hybrid DFT (HSE06) run on beta-Si₃N₄, point defect N_{Si}, charge 0, spin 1/2, about C1 symmetry, nucleus: N with 2 Si at 1.64 Å, 2.31 Å from the atom with the most spin finished: isotropic ¹⁴N hyperfine coupling a = 46.0 MHz, axial ¹⁴N hyperfine coupling b (A∥ = a + 2b) = 8.93 MHz, quadrupole coupling eQVzz/h of ¹⁴N = -1.53 MHz, field-gradient asymmetry η = 0.34, net spin on the atom (in its Voronoi cell) = 0.188 electrons, net s spin on the atom (in its PAW sphere) = 0.018 electrons